BiBa3O [Pm-3m, cubic] by r2SCAN → theoretical density 6.54 g cm⁻³, decomposition energy (negative if stable) 52 meV per atom, cohesive energy per atom 3.95 eV per atom, electronic density of states at the Fermi level N(EF) 0.55 per eV per atom
Sn3PtCa3 [C2/m, monoclinic] by r2SCAN+rVV10 → theoretical density 6.02 g cm⁻³, decomposition energy (negative if stable) 2 meV per atom, cohesive energy per atom 4.18 eV per atom, electronic density of states at the Fermi level N(EF) 0.29 per eV per atom
Au2OsSc8 [C2/m, monoclinic] by r2SCAN → theoretical density 6.74 g cm⁻³, decomposition energy (negative if stable) -14 meV per atom, cohesive energy per atom 4.81 eV per atom, electronic density of states at the Fermi level N(EF) 0.17 per eV per atom
ilmenite-type ZnTiO3 [R-3] by r2SCAN → theoretical density 5.19 g cm⁻³, decomposition energy (negative if stable) 8 meV per atom, cohesive energy per atom 5.57 eV per atom; vs measured: density 5.16 g/cm³
Ga2Sm [P6/mmm, hexagonal] by r2SCAN+rVV10 → theoretical density 7.49 g cm⁻³, decomposition energy (negative if stable) -69 meV per atom, electronic density of states at the Fermi level N(EF) 0.38 per eV per atom
ordered Ge0.875Si0.125 [P-43m, cubic] by r2SCAN → theoretical density 4.96 g cm⁻³, decomposition energy (negative if stable) 4 meV per atom, cohesive energy per atom 3.97 eV per atom
La5B2N6 [C2/m, monoclinic] by r2SCAN → theoretical density 6.56 g cm⁻³, decomposition energy (negative if stable) -7 meV per atom, cohesive energy per atom 6.21 eV per atom, electronic density of states at the Fermi level N(EF) 0.09 per eV per atom; vs measured: La5B2N6 (monoclinic): density 6.55 g/cm³ (X-ray density)
Pd6ZrY [P4/mmm, tetragonal] by r2SCAN → theoretical density 10.27 g cm⁻³, decomposition energy (negative if stable) -5 meV per atom, cohesive energy per atom 5.18 eV per atom, electronic density of states at the Fermi level N(EF) 0.19 per eV per atom
Zn3Co6Fe [P2_1/m, monoclinic] by r2SCAN → theoretical density 8.69 g cm⁻³, decomposition energy (negative if stable) 72 meV per atom, cohesive energy per atom 3.75 eV per atom, electronic density of states at the Fermi level N(EF) 0.35 per eV per atom
InHgCuTe3 [Cm, monoclinic] by r2SCAN → theoretical density 6.59 g cm⁻³, decomposition energy (negative if stable) 4 meV per atom, cohesive energy per atom 2.57 eV per atom
AuGeAs [C2, monoclinic] by r2SCAN+rVV10 → theoretical density 8.95 g cm⁻³, decomposition energy (negative if stable) 36 meV per atom, cohesive energy per atom 3.72 eV per atom
HfMn4P2 [P42/mnm] by r2SCAN → theoretical density 8.48 g cm⁻³, decomposition energy (negative if stable) 59 meV per atom, cohesive energy per atom 4.36 eV per atom, electronic density of states at the Fermi level N(EF) 0.73 per eV per atom
IrSc3O7 [Pm, monoclinic] by r2SCAN → theoretical density 5.91 g cm⁻³, decomposition energy (negative if stable) 64 meV per atom, cohesive energy per atom 6.38 eV per atom
TaYB4 [Pbam, orthorhombic] by r2SCAN → theoretical density 7.92 g cm⁻³, decomposition energy (negative if stable) 97 meV per atom, cohesive energy per atom 6.83 eV per atom, electronic density of states at the Fermi level N(EF) 0.13 per eV per atom
Ta16Sc15SbO64 [C2, monoclinic] by r2SCAN → theoretical density 6.95 g cm⁻³, decomposition energy (negative if stable) 12 meV per atom, cohesive energy per atom 7.28 eV per atom
BaK6Br8 [Fm-3m, cubic] by r2SCAN+rVV10 → theoretical density 2.96 g cm⁻³, decomposition energy (negative if stable) 39 meV per atom, cohesive energy per atom 3.36 eV per atom